First-principles data

Crystal	Space group	Case	Theory	Result
Al5P2AsSb2	R3m	-3% biaxial strain in the (0001) plane	DFT (PBEsol)	lowest optical-branch frequency at the BZ center (negative for an imaginary mode) 36.00 cm⁻¹
Cu2HgCl2Br2	C2	-	DFT (PBEsol)	lowest optical-branch frequency at the BZ center (negative for an imaginary mode) 28.84 cm⁻¹
B4 Cr1	Immm	uniaxial ε_[100] = +1.6%, ε⊥ = 0	r2SCAN meta-GGA	lowest optical-branch frequency at the BZ center (negative for an imaginary mode) 376.7 cm⁻¹
La2 Rb2 S1 Se3	P3m1	at the lattice parameters of Cs2La2SSe3	DFT (PBEsol)	lowest optical-branch frequency at the BZ center (negative for an imaginary mode) 26.10 cm⁻¹; average ε∞ 5.094; long-wavelength index of refraction (isotropic average) 2.257; extraordinary minus ordinary refractive index -0.285
Cu1 La1 Si1	P63/mmc	-1.5% axial strain in the [11-20] direction	PET-OMat-S (machine-learned potential)	lowest optical-branch frequency at the BZ center (negative for an imaginary mode) 76.13 cm⁻¹
Cd1 P2 Rb4	R-3m	-	r2SCAN meta-GGA	lowest optical-branch frequency at the BZ center (negative for an imaginary mode) 37.87 cm⁻¹
CaMgZn2Al	I-4m2	+1.5% biaxial strain in the (001) plane	HSE06 hybrid DFT	lowest optical-branch frequency at the BZ center (negative for an imaginary mode) 100.1 cm⁻¹
alpha-B6O	-	-	DFT (PBEsol)	lowest optical-branch frequency at the BZ center (negative for an imaginary mode) 370.7 cm⁻¹; mean κ_lat (T = 300 K) 239.0 W/mK; κL perpendicular to c at 300 K 262.7 W/mK; κL,c(300 K) 191.8 W/mK; Tr(κL)/3 at 300 K with zero isotopic mass variance 274.0 W/mK